Computed values

[HSE06 hybrid DFT] cubic boron nitride, shear strain of +3.6% between the [110] and [001] directions: mean nearest-neighbor separation = 1.535 Å, shortest center-to-vertex distance in the N coordination polyhedron = 1.535 Å, largest N–ligand distance in the first coordination shell = 1.583 Å
[r2SCAN meta-GGA] rammelsbergite (NiAs2) (space group Pnnm), +2.25% biaxial strain in the (001) plane, other dimensions held: mean nearest-neighbor separation = 2.396 Å, shortest center-to-vertex distance in the Ni coordination polyhedron = 2.396 Å, largest Ni–ligand distance in the first coordination shell = 2.417 Å
[r2SCAN meta-GGA] TiTaSi2 (space group R-3m, No. 166), constrained to the TaMoSi2 lattice: mean nearest-neighbor separation = 2.521 Å, mean bond length between the Ti site and its 6 nearest neighbours = 2.512 Å
[r2SCAN+rVV10] SnCdSi2O6 (space group R-3, No. 148), constrained to the MgSnSi2O6 lattice: mean nearest-neighbor separation = 1.844 Å, mean bond length between the Cd site and its 3 nearest neighbours = 2.091 Å
[r2SCAN meta-GGA] InWV (space group P3m1, No. 156), constrained to the VWAl lattice: mean nearest-neighbor separation = 2.626 Å, mean bond length between the In site and its 14 nearest neighbours = 2.839 Å
[DFT (PBEsol)] Al3Cu2Sc (space group P6/mmm, No. 191), constrained to the YCu2Al3 lattice: mean nearest-neighbor separation = 2.610 Å, mean bond length between the Sc site and its 18 nearest neighbours = 3.232 Å
[r2SCAN meta-GGA] Pd2SrSi2 (space group P4/nmm, No. 129), shear strain of +2.25% between the [001] and [110] directions: mean nearest-neighbor separation = 2.623 Å, shortest center-to-vertex distance in the Sr coordination polyhedron = 3.250 Å, largest Sr–ligand distance in the first coordination shell = 3.792 Å
[DFT (PBEsol)] PtCoIr2 (space group P4mm, No. 99), uudd state: mean nearest-neighbor separation = 2.610 Å